Calculated properties

| compound | space group | case | method | remark | result |
|---|---|---|---|---|---|
| hydroxylated α-cristobalite SiO2(101) with 4.9 single silanols per nm² | - | reaction O-MoCl4* + BH3 → O-MoHCl3* + BH2Cl (ligand swap with a co-reactant; following O-H* + MoCl5 → O-MoCl4* + HCl; the grafted Mo is bonded to one O of the surface), 1.63 nm² cell | RPBE//r2SCAN+rVV10 | not checked against measurements | activation barrier (from the adsorbed state) 0.74 eV; transition-state energy (relative to the separated reactants) 0.26 eV; reverse barrier (from the adsorbed products) 0.33 eV; overall barrier (largest rise from any state to a later one, desorption included) 0.74 eV |
| anatase TiO2 with 2 In for Ti and 2 Ta for Ti in 8 formula units | - | lowest arrangement found, stress-free | HSE06 on r2SCAN+rVV10 geometries | the same calculation in r2SCAN+rVV10 missed its lab check; these methods wrongly put other TiO2 phases below rutile | energy relative to the rutile phase -52.2 meV per formula unit |
| F at a subsurface interstitial site of the Al/Sc-terminated Al3Sc(111) surface | - | 1.1 F atoms/nm², most stable site up to 2.15 Å deep | rev-vdW-DF2 | - | vibrational frequency of F in the fixed host (lowest of three modes) 138 cm⁻¹; vibrational frequency of F in the fixed host (middle of three modes) 209 cm⁻¹; vibrational frequency of F in the fixed host (highest of three modes) 267 cm⁻¹ |
| reaction of the H2PO4⁻ anion with Hf(OH)3–OHf(OH)3 (model compound for HfO2) that cleaves the Hf–O linkage in water | - | 3 further explicit waters, etchant at 1 mol/L, a path on which the metal first binds the new group | LC-ωPBE-D3(BJ)/SMD//B3LYP-D4 | this method missed its lab check; includes the metal's uptake of water; the metal may hold too few waters; forms with a further bridge, which can be much lower, were left out | Gibbs energy of the product complex relative to the separated reactants (25 °C) -69.7 kJ/mol |
| solid Zr(C16H34N2O2)2 (C16H34N2O2 has SMILES CN(CCN(C)CC([O-])C(C)(C)C)CC([O-])C(C)(C)C) | - | molecular crystal, space group P-1, 2 formula units per primitive cell, an ordered model of a disordered crystal | rev-vdW-DF2 | - | mean Zr-O bond length 2.077 Å; mean Zr-N bond length 2.645 Å; shortest intermolecular H-H contact 2.10 Å; shortest intermolecular C-H contact 2.71 Å; shortest intermolecular C-C contact 3.45 Å |
| polar orthorhombic HfO2 (space group 29) with cation-site Ca at 6.25% and compensating O vacancies on 3.12% of the O sublattice | - | (111) film at -2% biaxial strain, one quasi-random Hf30Ca2O62 cell, single domain, axis 1 the long one and 3 along the polarization as counted from fluorite | r2SCAN+rVV10 | not checked against measurements | piezoelectric constant d33,f of a clamped film (along its normal) -3.70 pm/V |
| Al3Nb | I4/mmm | Nb on Al's site paired with one Al vacancy, D022 structure | RPBE | the same calculation in r2SCAN missed its lab check on diffusion in compounds; uses lower magnetic states in which it wasn't relaxed | migration barrier (in the basal plane) 1.31 eV; activation energy of diffusion, formation plus migration (in the basal plane, stoichiometric crystal at 300 °C) 4.34 eV; migration barrier counted from the lowest metastable state on its path (in the basal plane) 0.54 eV; migration barrier (along c) 1.55 eV; activation energy of diffusion, formation plus migration (along c, stoichiometric crystal at 300 °C) 4.57 eV |
| gas-phase reaction WF6 + Si(OOH)(OSiH3)3 → W(OOSi(OSiH3)3)F5 + HF | - | second reactant: a molecular model of a hydroperoxide; surface modeled: silica | PBE0-D3(BJ)//ωB97X-D3(BJ) | not checked against measurements | reaction enthalpy at 298 K 20.5 kJ/mol |